Computed values

Formula & Symmetry & Case & Method & Remark & Result & experiment \\
\hline
SiI$_3$At & #31 & under an applied pressure of 6 GPa & HSE06+D3 & - & volume 32.4 Å³ per atom & - \\
La$_2$GaO$_2$ & #139 & - & LDA & - & density of states within about 0.2 eV of the Fermi level 0.921 states/eV per atom & - \\
B2 RhTi & #221 & - & HSE06 & - & density of states within about 0.2 eV of the Fermi level 0.869 states/eV per atom; mean Fermi velocity 5.992 10⁵ m/s & - \\
ordered TiW$_{0.5}$Mo$_{0.5}$S$_4$ & #25 & - & rev-vdW-DF2 & - & volume 18.4 Å³ per atom & - \\
Pd$_8$CuAuIn$_6$ & #139 & uniaxial [100] strain of -0.5% & GGA-PBEsol & - & density of states within about 0.4 eV of the Fermi level 0.347 states/eV per atom; energy relative to the unstrained cell 0.099 meV/atom; uniaxial stress, positive in tension -0.424 GPa & - \\
CsCl-type PdIn & - & - & MVS & - & computed band gap 0.00 eV & band gap = 0 eV (B2, a metal, no gap) \\
Ag$_3$PSe$_4$ & #31 & - & optB88-vdW & doubtful: it includes the strain energy of another functional's geometry & formation energy -0.05 eV per atom & - \\
Ta$_6$InBi & #200 & - & r²SCAN & - & density of states within about 0.2 eV of the Fermi level 1.105 states/eV per atom & - \\
ordered Pb$_2$CdTe$_{0.5}$S$_{0.5}$Se$_2$ & #5 & under biaxial strain of -0.8% in the (100) plane & HSE06 & - & volume 27.5 Å³ per atom & - \\
Cr$_2$Rh$_3$ & #139 & strained +4.5% in shear between [110] and [001] & LDA & - & density of states within about 0.2 eV of the Fermi level 1.019 states/eV per atom & - \\
ordered Ta$_{0.5}$Nb$_{0.5}$Pt$_7$ & #2 & - & vdW-DF-C09 & - & computed band gap 0.00 eV & - \\
In2SnS & I-42d & +1.5% biaxial strain in the (001) plane & MACE-MPA-0+D3(BJ) (machine-learned potential) & - & energy relative to the unstrained cell 2.169 meV/atom; mean in-plane stress, positive in tension 0.763 GPa & - \\
C$_{20}$H$_{18}$F$_2$N$_2$O$_4$ & #2 & under an applied pressure of 1 GPa & rVV10 & - & volume 8.3 Å³ per atom & - \\
In5AlAs2P4 & P1 & -0.5% biaxial strain in the (010) plane & HSE06 & - & electron effective mass 0.09 electron masses & - \\
BaMg5Hg2 & Immm & - & OFR2 & doubtful: it includes the strain energy of another functional's geometry & formation energy -0.27 eV per atom & - \\
Fe$_2$CoPt$_2$Ni$_3$ & #47 & uniaxially strained by -2.25% along [100], zero transverse strain & EAM (force field) & - & energy relative to the unstrained cell 3.979 meV/atom; uniaxial stress, positive in tension -4.907 GPa & - \\